Calculated properties

Boltzmann equation in r²SCAN+rVV10, with In's mass set to 300 gives InAu₃O₆ (space group R3̄m) (temperature: 300, mass of: In, mass: 300.0) an orientation-averaged phonon thermal conductivity at 300 K from the Boltzmann transport equation using r²SCAN and a modified mass for one element of 18.08 W/(m·K), a largest eigenvalue of κ_lat (r2SCAN, phonon BTE, T = 300 K, one element's mass altered) of 26.33 W/(m·K), a lattice thermal conductivity along the least conductive direction at 300 K (BTE, r2SCAN, one element's atomic mass modified) of 1.56 W/(m·K), a lattice thermal conductivity anisotropy κ_max/κ_min at 300 K with one element's mass changed (BTE, r2SCAN) of 16.86, a direction-averaged κ_L at 300 K without isotope scattering (r2SCAN phonon BTE, modified atomic mass for one element) of 18.11 W/(m·K) and a mean fractional linewidth ⟨Γ/ω⟩ at T = 300 K from the phonon BTE (r2SCAN, one element assigned a different mass) of 0.67 %.
Boltzmann equation in r²SCAN+rVV10, with P's mass set to 75 gives Mg₆As₃P (space group P3̄m1) (temperature: 300, mass of: P, mass: 75.0) an orientation-averaged phonon thermal conductivity at 300 K from the Boltzmann transport equation using r²SCAN and a modified mass for one element of 1.26 W/(m·K), a largest eigenvalue of κ_lat (r2SCAN, phonon BTE, T = 300 K, one element's mass altered) of 1.39 W/(m·K), a lattice thermal conductivity along the least conductive direction at 300 K (BTE, r2SCAN, one element's atomic mass modified) of 1.19 W/(m·K), a lattice thermal conductivity anisotropy κ_max/κ_min at 300 K with one element's mass changed (BTE, r2SCAN) of 1.17, a direction-averaged κ_L at 300 K without isotope scattering (r2SCAN phonon BTE, modified atomic mass for one element) of 1.27 W/(m·K) and a mean fractional linewidth ⟨Γ/ω⟩ at T = 300 K from the phonon BTE (r2SCAN, one element assigned a different mass) of 6.26 %.
Boltzmann equation in r²SCAN, with Ba's mass set to 87.6 predicts that TaAlBa₂O₆ (space group Fm3̄m) (temperature: 300, mass of: Ba, mass: 87.6) has an orientation-averaged phonon thermal conductivity at 300 K from the Boltzmann transport equation using r²SCAN and a modified mass for one element of 8.09 W/(m·K), a largest eigenvalue of κ_lat (r2SCAN, phonon BTE, T = 300 K, one element's mass altered) of 8.09 W/(m·K), a lattice thermal conductivity along the least conductive direction at 300 K (BTE, r2SCAN, one element's atomic mass modified) of 8.09 W/(m·K), a lattice thermal conductivity anisotropy κ_max/κ_min at 300 K with one element's mass changed (BTE, r2SCAN) of 1.00, a direction-averaged κ_L at 300 K without isotope scattering (r2SCAN phonon BTE, modified atomic mass for one element) of 8.11 W/(m·K) and a mean fractional linewidth ⟨Γ/ω⟩ at T = 300 K from the phonon BTE (r2SCAN, one element assigned a different mass) of 1.80 %.
Boltzmann equation in r²SCAN, with Ga's mass set to 27 gives CuAu-ordered AlGaN₂ (temperature: 300, grain: 20, mass of: Ga, mass: 27.0) an orientation-averaged phonon thermal conductivity at 300 K from the Boltzmann transport equation using r²SCAN and a modified mass for one element of 236.60 W/(m·K), a largest eigenvalue of κ_lat (r2SCAN, phonon BTE, T = 300 K, one element's mass altered) of 239.83 W/(m·K), a lattice thermal conductivity along the least conductive direction at 300 K (BTE, r2SCAN, one element's atomic mass modified) of 230.12 W/(m·K), a lattice thermal conductivity anisotropy κ_max/κ_min at 300 K with one element's mass changed (BTE, r2SCAN) of 1.04, a direction-averaged κ_L at 300 K without isotope scattering (r2SCAN phonon BTE, modified atomic mass for one element) of 247.02 W/(m·K) and a mean fractional linewidth ⟨Γ/ω⟩ at T = 300 K from the phonon BTE (r2SCAN, one element assigned a different mass) of 0.21 %.
Boltzmann equation in r²SCAN, with V's mass set to 58.7 gives VMg₂O₃ (space group P3̄m1) (temperature: 300, mass of: V, mass: 58.7) (remark: without scattering by spins) an orientation-averaged phonon thermal conductivity at 300 K from the Boltzmann transport equation using r²SCAN and a modified mass for one element of 25.83 W/(m·K), a largest eigenvalue of κ_lat (r2SCAN, phonon BTE, T = 300 K, one element's mass altered) of 27.55 W/(m·K), a lattice thermal conductivity along the least conductive direction at 300 K (BTE, r2SCAN, one element's atomic mass modified) of 22.37 W/(m·K), a lattice thermal conductivity anisotropy κ_max/κ_min at 300 K with one element's mass changed (BTE, r2SCAN) of 1.23, a direction-averaged κ_L at 300 K without isotope scattering (r2SCAN phonon BTE, modified atomic mass for one element) of 27.75 W/(m·K) and a BTE-calculated LTC along the a axis at 300 K using r2SCAN with one element assigned a different mass of 27.55 W/(m·K).
Boltzmann equation in r²SCAN, with S's mass set to 127.6 predicts that HgBa₂S₃ (space group Pnma) (temperature: 300, mass of: S, mass: 127.6) has an orientation-averaged phonon thermal conductivity at 300 K from the Boltzmann transport equation using r²SCAN and a modified mass for one element of 0.83 W/(m·K), a largest eigenvalue of κ_lat (r2SCAN, phonon BTE, T = 300 K, one element's mass altered) of 1.12 W/(m·K), a lattice thermal conductivity along the least conductive direction at 300 K (BTE, r2SCAN, one element's atomic mass modified) of 0.61 W/(m·K), a lattice thermal conductivity anisotropy κ_max/κ_min at 300 K with one element's mass changed (BTE, r2SCAN) of 1.83, a direction-averaged κ_L at 300 K without isotope scattering (r2SCAN phonon BTE, modified atomic mass for one element) of 0.83 W/(m·K) and a mean fractional linewidth ⟨Γ/ω⟩ at T = 300 K from the phonon BTE (r2SCAN, one element assigned a different mass) of 2.92 %.
Boltzmann equation in r²SCAN, with Ga's mass set to 45 gives GaAlB₂O₆ (space group R3̄) (temperature: 300, grain: 20, mass of: Ga, mass: 45.0) an orientation-averaged phonon thermal conductivity at 300 K from the Boltzmann transport equation using r²SCAN and a modified mass for one element of 25.77 W/(m·K), a largest eigenvalue of κ_lat (r2SCAN, phonon BTE, T = 300 K, one element's mass altered) of 26.35 W/(m·K), a lattice thermal conductivity along the least conductive direction at 300 K (BTE, r2SCAN, one element's atomic mass modified) of 24.62 W/(m·K), a lattice thermal conductivity anisotropy κ_max/κ_min at 300 K with one element's mass changed (BTE, r2SCAN) of 1.07, a direction-averaged κ_L at 300 K without isotope scattering (r2SCAN phonon BTE, modified atomic mass for one element) of 26.24 W/(m·K) and a mean fractional linewidth ⟨Γ/ω⟩ at T = 300 K from the phonon BTE (r2SCAN, one element assigned a different mass) of 0.74 %.
Boltzmann equation in r²SCAN+rVV10, with S's mass set to 79 gives WSeS (space group P3̄m1) (temperature: 300, mass of: S, mass: 79.0) an orientation-averaged phonon thermal conductivity at 300 K from the Boltzmann transport equation using r²SCAN and a modified mass for one element of 41.06 W/(m·K), a largest eigenvalue of κ_lat (r2SCAN, phonon BTE, T = 300 K, one element's mass altered) of 60.86 W/(m·K), a lattice thermal conductivity along the least conductive direction at 300 K (BTE, r2SCAN, one element's atomic mass modified) of 1.45 W/(m·K), a lattice thermal conductivity anisotropy κ_max/κ_min at 300 K with one element's mass changed (BTE, r2SCAN) of 42.12, a direction-averaged κ_L at 300 K without isotope scattering (r2SCAN phonon BTE, modified atomic mass for one element) of 43.71 W/(m·K) and a mean fractional linewidth ⟨Γ/ω⟩ at T = 300 K from the phonon BTE (r2SCAN, one element assigned a different mass) of 0.20 %.
Boltzmann equation in r²SCAN+rVV10, with Al's mass set to 50 gives AlSb (space group F-43m) (temperature: 300, mass of: Al, mass: 50.0) an orientation-averaged phonon thermal conductivity at 300 K from the Boltzmann transport equation using r²SCAN and a modified mass for one element of 59.68 W/(m·K), a largest eigenvalue of κ_lat (r2SCAN, phonon BTE, T = 300 K, one element's mass altered) of 59.68 W/(m·K), a lattice thermal conductivity along the least conductive direction at 300 K (BTE, r2SCAN, one element's atomic mass modified) of 59.68 W/(m·K), a lattice thermal conductivity anisotropy κ_max/κ_min at 300 K with one element's mass changed (BTE, r2SCAN) of 1.00, a direction-averaged κ_L at 300 K without isotope scattering (r2SCAN phonon BTE, modified atomic mass for one element) of 60.91 W/(m·K) and a mean fractional linewidth ⟨Γ/ω⟩ at T = 300 K from the phonon BTE (r2SCAN, one element assigned a different mass) of 0.27 %.
Boltzmann equation in r²SCAN, with As's mass set to 12 predicts that BC₂As (space group I4̄2d) (temperature: 300, grain: 20, mass of: As, mass: 12.0) has an orientation-averaged phonon thermal conductivity at 300 K from the Boltzmann transport equation using r²SCAN and a modified mass for one element of 383.51 W/(m·K), a largest eigenvalue of κ_lat (r2SCAN, phonon BTE, T = 300 K, one element's mass altered) of 388.00 W/(m·K), a lattice thermal conductivity along the least conductive direction at 300 K (BTE, r2SCAN, one element's atomic mass modified) of 374.53 W/(m·K), a lattice thermal conductivity anisotropy κ_max/κ_min at 300 K with one element's mass changed (BTE, r2SCAN) of 1.04, a direction-averaged κ_L at 300 K without isotope scattering (r2SCAN phonon BTE, modified atomic mass for one element) of 466.21 W/(m·K) and a mean fractional linewidth ⟨Γ/ω⟩ at T = 300 K from the phonon BTE (r2SCAN, one element assigned a different mass) of 0.10 %.
Boltzmann equation in r²SCAN, with Pb's mass set to 72.6 gives PbCs₂Ge (space group I4̄2d) (temperature: 300, mass of: Pb, mass: 72.6) an orientation-averaged phonon thermal conductivity at 300 K from the Boltzmann transport equation using r²SCAN and a modified mass for one element of 0.23 W/(m·K), a largest eigenvalue of κ_lat (r2SCAN, phonon BTE, T = 300 K, one element's mass altered) of 0.24 W/(m·K), a lattice thermal conductivity along the least conductive direction at 300 K (BTE, r2SCAN, one element's atomic mass modified) of 0.21 W/(m·K), a lattice thermal conductivity anisotropy κ_max/κ_min at 300 K with one element's mass changed (BTE, r2SCAN) of 1.14, a direction-averaged κ_L at 300 K without isotope scattering (r2SCAN phonon BTE, modified atomic mass for one element) of 0.23 W/(m·K) and a mean fractional linewidth ⟨Γ/ω⟩ at T = 300 K from the phonon BTE (r2SCAN, one element assigned a different mass) of 5.95 %.
Boltzmann equation in r²SCAN, with Bi's mass set to 72.6 predicts that Bi₂Sr₂O₅ (space group Pnma) (temperature: 300, mass of: Bi, mass: 72.6) has an orientation-averaged phonon thermal conductivity at 300 K from the Boltzmann transport equation using r²SCAN and a modified mass for one element of 3.23 W/(m·K), a largest eigenvalue of κ_lat (r2SCAN, phonon BTE, T = 300 K, one element's mass altered) of 4.20 W/(m·K), a lattice thermal conductivity along the least conductive direction at 300 K (BTE, r2SCAN, one element's atomic mass modified) of 1.85 W/(m·K), a lattice thermal conductivity anisotropy κ_max/κ_min at 300 K with one element's mass changed (BTE, r2SCAN) of 2.27, a direction-averaged κ_L at 300 K without isotope scattering (r2SCAN phonon BTE, modified atomic mass for one element) of 3.24 W/(m·K) and a mean fractional linewidth ⟨Γ/ω⟩ at T = 300 K from the phonon BTE (r2SCAN, one element assigned a different mass) of 2.80 %.